With PW6B95-D3(BJ)//ωB97X-D3(BJ), we obtain for the protonolysis reaction AlH(CH3)I(g) + HI(g) → AlHI2(g) + CH4(g) an enthalpy change from reactants to products at 298 K of -145.3 kJ mol⁻¹.

With r²SCAN-D4//ωB97X-D3(BJ), we obtain for the protonolysis reaction InF3(g) + H2O2(g) → In(OOH)F2(g) + HF(g) an enthalpy change from reactants to products at 298 K of 19.7 kJ mol⁻¹.

Calculations on the protonolysis reaction TiI4(g) + CH3CH2OH(g) → Ti(CH3CH2O)I3(g) + HI(g) with r²SCAN-D4//ωB97X-D3(BJ) (remark: the same calculation in ωB97M-V missed its lab check on transition metals' reaction enthalpies) yield an enthalpy change from reactants to products at 298 K of -32.5 kJ mol⁻¹.

Calculations on the gas-phase protolysis WHCp2(OH) + H2O → WCp2(OH)2 + H2 with r²SCAN-D4//ωB97X-D3(BJ) (remark: the same calculation in ωB97M-V missed its lab check on transition metals' reaction enthalpies) yield an enthalpy change from reactants to products at 298 K of -9.0 kJ mol⁻¹.

With PW6B95-D3(BJ)//ωB97X-D3(BJ), we obtain for the protonolysis reaction SiCl3I(g) + HI(g) → SiCl2I2(g) + HCl(g) an enthalpy change from reactants to products at 298 K of 15.2 kJ mol⁻¹.

Calculations on the gas-phase ligand exchange Co(acac)2 + SiH2Cl2 → Co(acac)Cl + SiH2ClOC(CH3)(CHC(CH3)(O)) (acac: acetylacetonate) with PBE0-D3(BJ)//ωB97X-D3(BJ) (remark: not checked against measurements) yield an enthalpy change from reactants to products at 298 K of 51.9 kJ mol⁻¹.

With PBE0-D3(BJ)//ωB97X-D3(BJ), we obtain for the gas-phase reaction Hf(CH3O)(MeCp)2(CH3) + Si(O)(OSiH3)2 → Hf(OSi(OSiH3)2(cyclo[C(CH3)CHCHCHCH]))(CH3O)(MeCp)(CH3) (second reactant: a molecular model of a silanone, which is an Si=O; surface modeled: silica) (remark: not checked against measurements) an enthalpy change from reactants to products at 298 K of -246.4 kJ mol⁻¹.

With PW6B95-D3(BJ)//ωB97X-D3(BJ), we obtain for the gas-phase silylation Pt(CH3)2(cod) + SiH2Cl2 → Pt(SiHCl2)(CH3)(cod) + CH4 (cod: 1,5-cyclooctadiene) (remark: not checked against measurements) an enthalpy change from reactants to products at 298 K of -134.0 kJ mol⁻¹.

With r²SCAN-D4//ωB97X-D3(BJ), we obtain for the gas-phase reaction between SiH(CH3)3 and SiCl2 yielding the insertion product CH3Si(CH3)2SiHCl2 an enthalpy change from reactants to products at 298 K of -157.3 kJ mol⁻¹.

Calculations on the gas-phase exchange reaction V(N(CH3)2)4 + SiH2Cl2 → V(N(CH3)2)3Cl + SiH2ClN(CH3)2 with ωB97M-V//ωB97X-D3(BJ) (remark: not checked against measurements) yield an enthalpy change from reactants to products at 298 K of -58.7 kJ mol⁻¹, a reaction Gibbs free energy (T = 100 °C, p = 1 bar) of -69.5 kJ mol⁻¹, a reaction Gibbs free energy (T = 200 °C, p = 1 bar) of -72.2 kJ mol⁻¹, a reaction Gibbs free energy (T = 300 °C, p = 1 bar) of -74.8 kJ mol⁻¹ and a reaction Gibbs free energy (T = 400 °C, p = 1 bar) of -77.4 kJ mol⁻¹.

Calculations on the gas-phase protonolysis Sb(N(CH3)2)3 + HI → Sb(N(CH3)2)2I + HN(CH3)2 with r²SCAN-D4//ωB97X-D3(BJ) yield an enthalpy change from reactants to products at 298 K of -103.0 kJ mol⁻¹.

Calculations on the bimolecular gas-phase abstraction step GeH3 + RuF5 → GeH3F + RuF4 with CCSD(T)//ωB97X-D3(BJ) (remark: the same calculation in ωB97M-V missed its lab check on transition metals' reaction enthalpies) yield an enthalpy change from reactants to products at 298 K of -298.0 kJ mol⁻¹.